crystal; system; method; remark; (+2/+1) charge-transition level measured from the valence-band top of bixbyite In2O3 [eV]; transition level below conduction band of bixbyite In2O3 (+2/+1) [eV]; thermodynamic transition level ε(+2/+1) relative to the valence band maximum of amorphous Al2O3 [eV]; EC − Et (+2/+1, a-Al2O3) [eV]; (+1/0) charge-transition level measured from the valence-band top of bixbyite In2O3 [eV]; transition level below conduction band of bixbyite In2O3 (+1/0) [eV]
O vacancy near the interface of amorphous Al2O3 on cubic bixbyite In2O3(001); 7.2 Å into bixbyite In2O3 from interface 2, site bonded to 4 In; HSE; "one site in one model; one charge is only metastable; this method missed its lab check"; 2.76; -0.16; 2.37; 3.07; 2.79; -0.19